Simulation summary

Q: What does RPBE give for the potassium bismuth titanium oxide KBiTi₂O₆ in Pmm2, no. 25?
A: The calculated E_gap is 2.72 eV.
In the lab, K0.5Bi0.5TiO3 (alloy, P4mm) shows an optical gap of 3.01 eV (ceramic, direct, (αhν)^2 plot, UV-visible Tauc plot).

Task: estimate the HSE06@PBE result for KLiTaNbO₆ in R3, no. 146.
Answer: calculated E_gap 4.69 eV

Task: estimate the HSE06@PBE result for P2Se3 in P21/c.
Answer: calculated E_gap 2.14 eV

Q: What does PBEsol give for L12 MnNi₃ in Pm3̄m, no. 221 (+1% biaxial strain in the (111) plane, other dimensions held)?
A: The calculated E_gap is 0.00 eV.
Measurements on unstrained MnNi3 (ordered fcc, Pm-3m) find a band gap of 0 eV (metallic, no gap).